DFT results

LDA predicts that ZrHf2SSe5 in #8 (remark: doubtful: it includes the strain energy of another functional's geometry) has an energy of mixing from Zr3SSe5 and Hf3SSe5 in the P31m structure of 0.306 meV/atom.